We ran DD-PBE0 on an interstitial O2 molecule in amorphous In-Ga-Zn oxide (In:Ga:Zn = 5:1:3) (at a site beside a void where it rests at charge 0 as a triplet O2 molecule, with O bonded to Zn at 2.47 Å, In at 2.64 Å, and O bonded to Zn at 2.40 Å) (remark: a learned potential made the glass; not checked against measurements, and a related check on crystals missed; one site in one model; includes a lasting rearrangement of the glass) and found that its (0/-) acceptor level below the conduction band is 1.34 eV and its (-/2-) double acceptor level below the conduction band is 0.68 eV.
When oxygen vacancy in amorphous In–Ga–O (In:Ga = 3:1) (180-atom cell, configuration 4) is calculated with HISS (remark: a learned potential made the glass; not checked against measurements), the Ec − E(+2/0), lowest-energy site for each charge state is -0.29 eV.
We ran HSE06 (relaxed in HSE06) on interstitial O in amorphous InGaZnO4 (cooling rate of 270 × 10¹² K/s) (at a site where it rests at charge 0 as a peroxide ion, with O bonded to In at 2.17 Å, In at 2.23 Å, In at 2.24 Å, and O bonded to Ga at 1.90 Å, In at 2.25 Å) (remark: a learned potential made the glass; not checked against measurements, and a related check on crystals missed; the RPA puts such levels lower in energy; one site in one model) and found that its (0/2-) transition level below the conduction band is 1.09 eV.
We ran r2SCAN+rVV10+SOC on an adatom of Sb on free-standing monolayer h-BN (remark: the conduction band edge is a weakly bound state; such values missed their lab check) and found that its (+/0) donor level below the conduction band is 5.13 eV and its (0/-) acceptor level below the conduction band is 1.00 eV.
We ran DD-PBE0 on O interstitial in amorphous In-Zn-O (In:Zn = 1:2) (site hosting a peroxo group at defect charge 0, one O bound to two In (2.23, 2.32 Å) and the other to three In (2.19, 2.29, 2.41 Å)) (remark: a learned potential made the glass; not checked against measurements, and a related check on crystals missed; a single hole may be bound too weakly; one site in one model) and found that its (0/-) acceptor level below the conduction band is 0.64 eV, its (-/2-) double acceptor level below the conduction band is 1.40 eV, its (0/-) acceptor level above the valence band is 2.28 eV and its (-/2-) double acceptor level above the valence band is 1.52 eV.
When N on O's site in amorphous In-Ga oxide (In:Ga = 2:1) (at an O site originally bonded to Ga at 1.83 Å, In at 2.11 Å, In at 2.19 Å) is calculated with HSE06 (relaxed in HSE06) (remark: a learned potential made the glass; not checked against measurements, and a related check on crystals missed; the RPA puts such levels lower in energy; one site in one model), the (+/-) transition level below the conduction band is 0.66 eV.
When Cl on O's site in amorphous In-Ga-Zn oxide (In:Ga:Zn = 4:1:1) (at an O site originally bonded to Zn at 1.96 Å, In at 2.09 Å, In at 2.14 Å, In at 2.20 Å) is calculated with HSE06 hybrid DFT (remark: a learned potential made the glass; not checked against measurements; one site in one model; the ion has left its site, so it's more like an interstitial near a neutral vacancy; includes a lasting rearrangement of the glass), the (+/-) transition level below the conduction band is -1.02 eV.
When amorphous indium gallium oxide (1:5 In:Ga) with one O replaced by F (at the position of a host O atom formerly bound to Ga (1.85 Å), Ga (1.90 Å) and Ga (1.91 Å)) is calculated with r2SCAN meta-GGA (remark: a learned potential made the glass; not checked against measurements; one site in one model), the (+/-) transition level below the conduction band is -0.25 eV.
When H_i in a-In-Ga-Zn-O (In:Ga:Zn = 3:1:1) (averaged across samples) is calculated with HSE06 (relaxed in HSE06) (remark: a learned potential made the glass; not checked against measurements; the RPA puts such levels lower in energy), the energy below the CB edge at which the formation energies of the most stable +1 site and the most stable -1 site cross (hydride only for charge -1) is -1.11 eV.
We ran HSE06 (relaxed in HSE06) on interstitial O in amorphous Ga-Zn oxide (Ga:Zn = 1:2) (at a site where it rests at charge 0 as a peroxide ion, with O bonded to Zn at 1.97 Å, Ga at 2.21 Å, Zn at 2.24 Å, and O bonded to Zn at 1.93 Å, Zn at 2.00 Å) (remark: a learned potential made the glass; not checked against measurements, and a related check on crystals missed; one site in one model; includes a lasting rearrangement of the glass) and found that its (-/2-) double acceptor level below the conduction band is 1.49 eV, its (0/2-) transition level above the valence band is 1.63 eV and its (-/2-) double acceptor level above the valence band is 1.29 eV.
We ran HSE06 hybrid DFT on an O vacancy filled by one H in amorphous In-Ga-Zn oxide, In:Ga:Zn atomic ratio 2:1:1 (avg. over sites) (remark: a learned potential made the glass; not checked against measurements; the RPA puts such levels lower in energy; some of its traps are shallow in r2SCAN, and may ionise in a larger cell) and found that its (+/-) transition level below the conduction band is -0.86 eV and its energy separation EC − ET for the +1/-1 transition, each charge state having made any downhill hop is -0.97 eV.
When N_O in a-Ga2O3 (at the position of a host O atom formerly bound to Ga (1.79 Å), Ga (1.86 Å) and Ga (1.98 Å)) is calculated with HSE06 (relaxed in HSE06) (remark: a learned potential made the glass; not checked against measurements, and a related check on crystals missed; the RPA puts such levels lower in energy; one site in one model), the (+/-) transition level below the conduction band is 1.83 eV.